Calculated properties

With r²SCAN ΔSCF on r²SCAN+rVV10 geometries, we obtain for an Al atom (in C2H6AlO; bonded to O and C, and to 2 O of the surface) of the adsorbed product of the step O-AlEt2* + H2O → O-AlEt(OH)* + C2H6 (earlier: AlEt3 monomer binds at O-H and loses Et as C2H6) on hydroxylated α-Al2O3(0001) surface with 15.3 bridging OH groups per nm² (coverage 0.73 per nm²) (remark: not checked against measurements; the product may have lower forms) an Al 2p3/2 core-electron binding energy shift (ΔCEBE) from Al attached to 3 C in gaseous Al(C2H5)3 of -1.38 eV, an initial-state part of the Al 2p3/2 shift (relative to Al bonded to 3 C in gaseous AlEt3) of -0.76 eV and a final-state (screening) part of the Al 2p3/2 shift (relative to Al bonded to 3 C in gaseous AlEt3) of -0.62 eV. Calculations on a surface Al atom (bonded to 3 N, and to O of the adsorbate; level with the adsorbate-free surface's top heavy atom; Al-N 1.80 to 1.90 Å, Al-adsorbate O 1.86 Å) beside reacted acetic acid (split into C2H3O2 (on Al) and H (on N)) on bare AlN(10-10) (coverage 1.08 per nm²) with HSE06 ΔSCF on r²SCAN+rVV10 geometries (remark: its lab check passed, but had no case like this; other products may be lower) yield an Al 2p3/2 chemical shift referenced to the substrate's own Al 2p3/2 line of 0.45 eV. With PBEsol ΔSCF on r²SCAN+rVV10 geometries, we obtain for a surface Al atom (bonded to 6 Ru and 4 Al, and to Cl of the adsorbate; level with the adsorbate-free surface's top heavy atom; one of 2 alike) beside reacted SnCl4 (split into Cl2Sn (on Ru) and 2 × Cl (on Al and Ru)) on clean RuAl(110) surface (coverage 1.00 per nm²) (remark: its lab check passed, but had no case like this; other products may be lower) an Al 2p3/2 chemical shift referenced to the substrate's own Al 2p3/2 line of 0.68 eV. Calculations on a surface Al atom (bonded to 6 Ni and 4 Al; level with the surface's top heavy atom; one of 8 alike) of clean NiAl(110) surface with RPBE ΔSCF on r²SCAN+rVV10 geometries (remark: its lab check passed, but had no case like this) yield an Al 2p3/2 chemical shift referenced to the substrate's own Al 2p3/2 line of -0.15 eV.